Compound; System; Method; Remark; O 1s binding energy shift in the initial-state approximation, relative to the O mean in the pristine film [eV]; Initial-state ΔBE(O 1s) vs. the same atom without the defect [eV]
amorphous InGaZnO4; "O atom (bonded to 2 In and 1 Ga; 3.31 Å from the defect) at an O vacancy holding one H (charge -1; as H on metal; the missing O was bonded to 2 In and 1 Zn; nearest metals In at 1.9 Å, Zn at 2.2 Å, In at 2.2 Å, Ga at 3.3 Å and Ga at 3.6 Å)"; r2SCAN; "not checked against measurements; a learned potential made the glass; it may ionize in a larger cell; metals trap two of the electrons, and in HSE06 such forms are almost never as stable as charge +1; includes a lasting rearrangement of the glass; without the cell's charged background, about 0.2 eV higher per unit of positive charge; with the core hole its sign may differ"; -0.42; 0.07